First-principles data

Q: What does WC give for K4SnSiO6 in P21/m?
A: The calculated band gap is 2.76 eV.

Task: estimate the DFT-PBEsol result for Al2CoCu in P4/mmm.
Answer: average volume per atom 12.1 Å³/atom

Q: What does LAK give for Pt3Hg in Pm-3m?
A: The electronic DOS in a window of about ±0.4 eV centered on the Fermi energy is 0.829 states/eV per atom.

Task: estimate the DFT-PBEsol result for the (110) surface of HfTiSi2 in P21/m (15.1 Å film).
Answer: electronic DOS in a window of about ±0.2 eV centered on the Fermi energy 0.576 states/eV per atom